Computed values

* amorphous HfO2 with 6.7 OH per nm², reaction MoCl5 → MoCl4* + Cl* at a full inhibitor layer of trimethoxy(propyl)silane (bound by Si(nPr)(OMe)3 + H* → SiC5H13O2* + CH4O; 2.5 per nm²), 1.19 nm² cell, gas at 10 Pa: transition-state theory on r²SCAN+rVV10 (remark: not checked against measurements; from a constrained structure, not a true saddle; one patch of a glass that a learned potential made; with estimated vibrations) Arrhenius activation energy of the surface reaction starting from the adsorbed state at 400 °C 1.29 eV, log10 of the pre-exponential factor for the reaction from the adsorbed state in s⁻¹ at 400 °C 10.7, log k (base 10, k in s⁻¹) for the surface reaction from the adsorbed state at 400 °C 1.0, log10 of the reaction probability at 400 °C -11.7
* methylated amorphous SiO2 (a model of SiOCH), with 2.8 Si-CH3 and 1.4 OH per nm², reaction O-H* + TiI4 → O-TiI3* + HI at a full inhibitor layer of (dimethylamino)trimethylsilane (bound by SiMe3(NMe2) + H* → SiC3H9* + C2H7N; 0.7 per nm²), 1.45 nm² cell, gas at 10 Pa: transition-state theory on ωB97M-V//r²SCAN+rVV10 (remark: not checked against measurements; one patch of a glass that a learned potential made; the slab may have a lower form; with estimated vibrations) Arrhenius activation energy of the surface reaction starting from the adsorbed state at 400 °C 1.01 eV, log k (base 10, k in s⁻¹) for the surface reaction from the adsorbed state at 400 °C 5.7, log10 of the backward rate constant (s⁻¹) at 400 °C 6.8, Arrhenius desorption energy E_des of the gaseous product, T = 400 °C 0.33 eV, log10 of the first-order rate constant for desorption of the gaseous product in s⁻¹ at 400 °C 11.7, log10 of the reaction probability at 400 °C -7.4
* clean TiN (100) facet, reaction [CH2O3S]H* + RuO4 → [CH2O3S]ORuO2(OH)* at a full inhibitor layer of methanesulfonic acid (bound by MeSO3H → CH3SO3* + ½ H2; 5.6 per nm²), 1.78 nm² cell, gas at 10 Pa: transition-state theory on rev-vdW-DF2//r²SCAN+rVV10 (remark: not checked against measurements; an unconfirmed saddle; its electronic state is in doubt; the adsorbed precursor is ionized, so this holds only at about one per cell; with estimated vibrations) Arrhenius activation energy of the surface reaction starting from the adsorbed state at 250 °C 1.55 eV, log k (base 10, k in s⁻¹) for the surface reaction from the adsorbed state at 250 °C -4.1
* clean (110) surface of tungsten, reaction [C6H5N]H* + Mo(NtBu)2(NMe2)2 → [C6H5N]Mo(NtBu)2(NMe2)* + HNMe2 (Mo(NtBu)2(NMe2)2 = bis(tert-butylimido)bis(dimethylamido)molybdenum) at a full inhibitor layer of aniline (bound by aniline → C6H6N* + ½ H2; 2.7 per nm²), 1.48 nm² cell, gas at 10 Pa: transition-state theory on optB88-vdW//r²SCAN+rVV10 (remark: not checked against measurements; from a constrained structure, not a true saddle; with estimated vibrations) Arrhenius activation energy of the surface reaction starting from the adsorbed state at 250 °C 1.21 eV, log k (base 10, k in s⁻¹) for the surface reaction from the adsorbed state at 250 °C -2.4, log10 of the backward rate constant (s⁻¹) at 250 °C -1.4, log10 of the reaction probability at 250 °C -10.9
* H-terminated Si(110) (one H per top-layer Si atom), reaction Si-H* + Ge2H6 → Si-GeH3* + GeH4, 1.25 nm² cell, gas at 10 Pa: transition-state theory on HSE06-D3(BJ)//r²SCAN+rVV10 (remark: r2SCAN+rVV10 missed its lab check on sticking probabilities; a lower path may exist; with estimated vibrations) Arrhenius activation energy of the surface reaction starting from the adsorbed state at 250 °C 2.40 eV, log k (base 10, k in s⁻¹) for the surface reaction from the adsorbed state at 250 °C -11.0, log10 of the reaction probability at 250 °C -23.8
* clean (111) surface of copper, reaction Ru(tmm)(CO)3 → Ru(tmm)(CO)2* + CO* (Ru(tmm)(CO)3 = tricarbonyl(trimethylenemethane)ruthenium) at a full inhibitor layer of (dimethylamino)dimethyl(octyl)silane (bound by SiMe2(nOct)(NMe2) → SiC12H28N* + ½ H2; 1.3 per nm²), 1.48 nm² cell, gas at 10 Pa: transition-state theory on optB88-vdW//r²SCAN+rVV10 (remark: not checked against measurements; from a constrained structure, not a true saddle; the inhibitors move aside, over an unknown barrier; the top may be a constrained point on the way into the layer; with estimated vibrations) Arrhenius activation energy of the surface reaction starting from the adsorbed state at 250 °C 1.13 eV, log k (base 10, k in s⁻¹) for the surface reaction from the adsorbed state at 250 °C 1.2, log10 of the backward rate constant (s⁻¹) at 250 °C 1.4, base-10 logarithm of the per-site forward rate in s⁻¹ at 250 °C, assuming no reverse reaction -6.1
* Cu2O(100) with 5.6 μ-OH per square nanometre (modelling native copper oxide) carrying the O-WF5* from O-H* + WF6 → O-WF5* + HF, reaction WF5* + H2 → WHF4* + HF, 1.43 nm² cell, gas at 10 Pa: transition-state theory on r²SCAN+rVV10 (remark: not checked against measurements; the path was followed in a higher electronic state) Arrhenius activation energy of the surface reaction starting from the adsorbed state at 250 °C 1.55 eV, log10 of the pre-exponential factor for the reaction from the adsorbed state in s⁻¹ at 250 °C 10.1, log k (base 10, k in s⁻¹) for the surface reaction from the adsorbed state at 250 °C -4.8, log10 of the backward rate constant (s⁻¹) at 250 °C 9.2, Arrhenius desorption energy E_des of the gaseous product, T = 250 °C 0.49 eV, base-10 logarithm of the Arrhenius A factor for release of the gaseous product from the surface, in s⁻¹, at 250 °C 15.1
* pristine Si–Co–Si trilayer-terminated CoSi2(111), reaction MoCl5 → MoCl4* + Cl* at a full inhibitor layer of aniline (bound by aniline → C6H6N* + H*; 3.6 per nm²), 1.10 nm² cell, gas at 10 Pa: transition-state theory on r²SCAN+rVV10 (remark: not checked against measurements; an unconfirmed saddle; the adsorbed precursor is ionized, so this holds only at about one per cell; with estimated vibrations) Arrhenius activation energy of the surface reaction starting from the adsorbed state at 400 °C 0.30 eV, log10 of the pre-exponential factor for the reaction from the adsorbed state in s⁻¹ at 400 °C 11.2, log k (base 10, k in s⁻¹) for the surface reaction from the adsorbed state at 400 °C 8.9, base-10 logarithm of the per-site forward rate in s⁻¹ at 400 °C, assuming no reverse reaction 3.6
* amorphous Al2O3 surface bearing 7.2 OH groups per nm², reaction O-H* + InCp → O-In* + CpH (InCp = (cyclopentadienyl)indium) at a full inhibitor layer of (dimethylamino)trimethylsilane (bound by SiMe3(NMe2) + H* → SiC3H9* + C2H7N; 2.7 per nm²), less one molecule per cell,, 1.11 nm² cell, gas at 10 Pa: transition-state theory on rev-vdW-DF2//r²SCAN+rVV10 (remark: not checked against measurements; one patch of a glass that a learned potential made; the slab has a lower form; with estimated vibrations) Arrhenius activation energy of the surface reaction starting from the adsorbed state at 250 °C 0.62 eV, log k (base 10, k in s⁻¹) for the surface reaction from the adsorbed state at 250 °C 6.4, log10 of the backward rate constant (s⁻¹) at 250 °C 3.2, Arrhenius desorption energy E_des of the gaseous product, T = 250 °C 0.42 eV, log10 of the first-order rate constant for desorption of the gaseous product in s⁻¹ at 250 °C 12.3, log10 of the reaction probability at 250 °C -3.4
* clean (0001) surface of ruthenium, reaction HfCp2Me2 → C12H15Hf* + H* (by C-H scission; HfCp2Me2 = bis(cyclopentadienyl)dimethylhafnium) at a full inhibitor layer of (dimethylamino)trimethylsilane (bound by SiMe3(NMe2) → SiC5H14N* + ½ H2; 1.9 per nm²), 1.57 nm² cell, gas at 10 Pa: transition-state theory on r²SCAN+rVV10 (remark: not checked against measurements; the inhibitors move aside, over an unknown barrier; with estimated vibrations) Arrhenius activation energy of the surface reaction starting from the adsorbed state at 250 °C 0.22 eV, log10 of the pre-exponential factor for the reaction from the adsorbed state in s⁻¹ at 250 °C 10.6, log k (base 10, k in s⁻¹) for the surface reaction from the adsorbed state at 250 °C 8.5, log10 of the backward rate constant (s⁻¹) at 250 °C 2.8, log10 of the reaction probability at 250 °C -4.4
* amorphous Ta2O5 surface bearing 4.7 OH groups per nm², reaction O-H* + MoCp2H2 → O-MoH(C5H5)2* + H2 (MoCp2H2 = bis(cyclopentadienyl)dihydridomolybdenum), 1.27 nm² cell, gas at 10 Pa: transition-state theory on rev-vdW-DF2//r²SCAN+rVV10 (remark: this method missed its lab check on sticking probabilities; a lower path may exist; a structure isn't fully relaxed; one patch of a glass that a learned potential made; the slab has a lower form) Arrhenius activation energy of the surface reaction starting from the adsorbed state at 250 °C 1.25 eV, log k (base 10, k in s⁻¹) for the surface reaction from the adsorbed state at 250 °C 0.8, log10 of the backward rate constant (s⁻¹) at 250 °C -0.9, log10 of the reaction probability at 250 °C -7.3
* clean (110) surface of molybdenum, reaction [C8H17O3P]H* + MoCl5 → [C8H17O3P]MoCl4* + HCl at a full inhibitor layer of octylphosphonic acid (bound by OctPO3H2 → PC8H18O3* + ½ H2; 5.9 per nm²), less one molecule per cell,, 1.54 nm² cell, gas at 10 Pa: transition-state theory on r²SCAN+rVV10 (remark: not checked against measurements; a higher saddle may lie on the way; each molecule is taken to wait as the bound ion; from a constrained structure, not a true saddle; the adsorbed precursor is ionized, so this holds only at about one per cell; the reference layer relaxed to a lower form; with estimated vibrations) Arrhenius activation energy of the surface reaction starting from the adsorbed state at 400 °C 1.01 eV, log10 of the pre-exponential factor for the reaction from the adsorbed state in s⁻¹ at 400 °C 12.0, log k (base 10, k in s⁻¹) for the surface reaction from the adsorbed state at 400 °C 4.5
* Si3N4 (amorphous, 4.3 F and 4.3 NH per nm² of surface), reaction Mo(PhEt)2 → Mo(PhEt)* + PhEt (Mo(PhEt)2 = bis(ethylbenzene)molybdenum), 1.16 nm² cell, gas at 10 Pa: transition-state theory on rev-vdW-DF2//r²SCAN+rVV10 (remark: this method missed its lab check on sticking probabilities; a lower path may exist; an upper limit; crowded by its periodic images; from a constrained structure, not a true saddle; its edge-sharing tetrahedra may be unusually reactive; one patch of a glass that a learned potential made; the slab has a lower form; with estimated vibrations) Arrhenius activation energy of the surface reaction starting from the adsorbed state at 250 °C 1.99 eV, log k (base 10, k in s⁻¹) for the surface reaction from the adsorbed state at 250 °C -8.1
* bare NiAl(110), reaction [C4H9S]* + Hf(NMe2)4 → NMe2* + [C4H9S]Hf(NMe2)3 (Hf(NMe2)4 = tetrakis(dimethylamido)hafnium) at a full inhibitor layer of butanethiol (bound by BuSH → C4H9S* + ½ H2; 6.5 per nm²), less one molecule per cell,, 0.92 nm² cell, gas at 10 Pa: transition-state theory on optB88-vdW//r²SCAN+rVV10 (remark: not checked against measurements; a lower path may exist; a surface atom is drawn up, over an unknown barrier; an inhibitor lifts off the surface, over an unknown barrier; from a constrained structure, not a true saddle; the reference layer relaxed to a lower form; with estimated vibrations) Arrhenius activation energy of the surface reaction starting from the adsorbed state at 250 °C 2.72 eV, log k (base 10, k in s⁻¹) for the surface reaction from the adsorbed state at 250 °C -17.7, log10 of the reaction probability at 250 °C -27.1
* Si0.5Ge0.5(100) with OH on each dimer's Si and H on its Ge, on alternate sides of the row, reaction Ru(tmm)(CO)3 → Ru(tmm)(CO)2* + CO (Ru(tmm)(CO)3 = tricarbonyl(trimethylenemethane)ruthenium) at a full inhibitor layer of (dimethylamino)trimethylsilane (bound by SiMe3(NMe2) + H* → SiC3H9* + C2H7N; 3.3 per nm²), less one molecule per cell,, 1.22 nm² cell, gas at 10 Pa: transition-state theory on r²SCAN+rVV10 (remark: not checked against measurements; a spectator ligand has slipped on or left its metal; from a constrained structure, not a true saddle; one random arrangement of the alloy; the constraint may raise the top; the true top may be higher; with estimated vibrations) Arrhenius activation energy of the surface reaction starting from the adsorbed state at 250 °C 2.02 eV, log10 of the pre-exponential factor for the reaction from the adsorbed state in s⁻¹ at 250 °C 12.0, log k (base 10, k in s⁻¹) for the surface reaction from the adsorbed state at 250 °C -7.4, log10 of the reaction probability at 250 °C -20.6
* amorphous MoO3 slab with a surface OH density of 4.1 per nm², modeling the native oxide on molybdenum, reaction O-H* + Ru(EtCp)2 → O-Ru(EtCp)* + EtCpH (Ru(EtCp)2 = bis(ethylcyclopentadienyl)ruthenium) at a full inhibitor layer of butanethiol (bound by BuSH + OH* → C4H9S* + H2O; 4.1 per nm²), less one molecule per cell,, 1.46 nm² cell, gas at 10 Pa: transition-state theory on rev-vdW-DF2//r²SCAN+rVV10 (remark: not checked against measurements; a spectator ligand has slipped on or left its metal; from a constrained structure, not a true saddle; one patch of a glass that a learned potential made; with estimated vibrations) Arrhenius activation energy of the surface reaction starting from the adsorbed state at 250 °C 2.04 eV, log k (base 10, k in s⁻¹) for the surface reaction from the adsorbed state at 250 °C -6.4, log10 of the reaction probability at 250 °C -17.2